Calculated properties

kesterite-type CZTSe, Zr dopant on a Cu site (site 2 of 2), 1-in-10 replacement / PET-OMAD-S+D3(BJ) (machine-learned potential) / substitution energy -0.11 eV
Y₂Sc₄InN₇ [#12] / r²SCAN / calculated widest gap near the Fermi level 0.917 eV / calculated gap between filled and empty levels 0.917 eV
pyrite-type lead dioxide [#205], Ge dopant on a Pb site, 1-in-16 replacement / r2SCAN+rVV10 / substitution energy -1.65 eV
Mg₄Au₃Ga [#123], Sn dopant on a Ga site, 1-in-4 replacement / r²SCAN (remark: doubtful) / density of states within about 0.4 eV of the Fermi level 0.264 states/eV per atom
delafossite silver aluminate [#166], P dopant on an O site, 1-in-26 replacement / DFT-LDA (remark: doubtful: it includes the strain energy of another functional's geometry) / substitution energy 7.37 eV
CoPdPt2Se6 [R-3] / PET-OMat-S (machine-learned potential) / elastic constant C44 8.79 GPa / highest zone-centre vibration of the computed cell 233.5 cm⁻¹ / energy of mixing from CoPd3Se6 and CoPt3Se6 in the R-3 structure -48.54 meV/atom / Poisson's ratio (Hill average) 0.339 / longitudinal speed of sound in a polycrystal 3.078 km/s / transverse speed of sound in a polycrystal 1.518 km/s
PdIn₂ [#140], neutral antisite In on the Pd sublattice, 24-atom host supercell, Pd-rich regime / HSE (remark: doubtful: it includes the strain energy of another functional's geometry) / formation energy 2.95 eV
Pb₃SnSe₂Te₂ [#8] / PET-OMat-S (machine-learned potential) / formation energy -0.45 eV/atom
trirutile Ta₂VO₆ / CAM-B3LYP (remark: not the ground state) / calculated widest gap near the Fermi level 4.307 eV / calculated gap between filled and empty levels 4.307 eV / largest spin moment on one atom 2.351 μB
Ca₂IrNi₄Sb₃ [#21], As dopant on a Sb site (4-fold site), 1-in-9 replacement / rev-vdW-DF2 / density of states within about 0.4 eV of the Fermi level 0.841 states/eV per atom
Co₃Pt (100) surface [#139], t_film = 3.6 Å / r²SCAN (remark: doubtful: it includes the strain energy of another functional's geometry) / surface energy 2.21 J/m2
Fe3Co2Ni7 [Pmmm], Au substituting for Ni (site 4 of 4), 14.3% Au / GGA-PBEsol (remark: doubtful) / net spin moment of the cell 15.12 μB
La₂C₂O [#15] / SevenNet-l3i5 (machine-learned potential) (remark: without LO-TO splitting) / highest zone-center phonon frequency 1416 cm-1
HfTaSe₂Te₂ [#12], isolated sheet, 2-layer slab / HISS / calculated band gap 0.00 eV
Cs₂KMoBr₄Cl₂ [#139] / optPBE-vdW (remark: doubtful) / hole mass (harmonic mean over directions) 2.926 m_e
CdZnS2 [I-4m2], Se substituting for S (next to 2 Cd and 2 Zn), 1 in 16 / GGA-PBEsol / substitution energy 0.28 eV
ZrPd₂Au (100) surface [#139], t_film = 4.0 Å / PBEsol+DMFT / largest lasting moment of a d shell in the paramagnet 0.014 μB / largest instantaneous moment of a d shell 0.711 μB / mass enhancement of the quasiparticles 1.007
TiV₆Mn₂ [#12] / GGA-PBEsol (remark: without LO-TO splitting) / highest zone-center phonon frequency 328 cm-1
TaNb₅C₆ [#164], P dopant on a C site (site 3 of 3), 1-in-24 replacement / r²SCAN / density of states within about 0.4 eV of the Fermi level 0.320 states/eV per atom
TaSnS₄ [#12], isolated sheet, 5-layer slab / HSE06+D3(BJ) / density of states within about 0.2 eV of the Fermi level 0.323 states/eV per atom
In₃Ga₄AlAs₈ [#8], neutral In vacancy (site 1 of 3), 32-atom host supercell, chemical potentials taken from the elemental phases / GGA-PBEsol (remark: doubtful) / formation energy 3.06 eV
La2AgCu [Pmn21] / SevenNet-0 (machine-learned potential) (remark: doubtful: it relaxed to a cell whose proportions differ from the given one's by over 8%) / bulk modulus 47 GPa
Rb₂AgCl₇ [#12] / r2SCAN+rVV10 / hole mass (harmonic mean over directions) 1.932 m_e
Heusler TiCo2Al [Fm-3m], (110) surface, 8.1 Å film / DFT-LDA / net magnetic moment 0.00 μB/atom
CuMoO4-III [P-1], (010) surface, 9.7 Å film / HSE (remark: not the ground state) / surface energy 0.62 J/m2
Au₃Cu₈ [#12] / r²SCAN / volume 13.2 Å³/atom
TiNbAlC [#164], neutral C vacancy (next to 6 Ti), 32-atom host supercell / r²SCAN / mean outward shift of the defect site's first shell of neighbours 0.073 Å / largest shift of a host atom 0.074 Å
In₃GaAl₂N₆ [#146] / HSE / lattice constant a 5.757 Å / lattice constant c 16.34 Å
Y₅ScIn₂N₂ [#139] / PET-MAD-S 1.6 (machine-learned potential) / formation energy -1.22 eV/atom
layered lithium niobite, Co dopant on a Nb site, 25% Co-doped / r²SCAN (remark: doubtful: the moment doesn't fit the electron count, so bands are partly filled on this k-mesh) / net spin moment of the cell 3.724 μB / largest spin moment on one atom 2.881 μB
Ti₃TaC [#12], Si dopant on a C site, 1-in-6 replacement / vdW-DF2 / density of states within about 0.4 eV of the Fermi level 1.093 states/eV per atom
Cs2Zn2STe2 [C2/m], (010) surface, 11.0 Å film / GGA-PBEsol / electron affinity 2.47 eV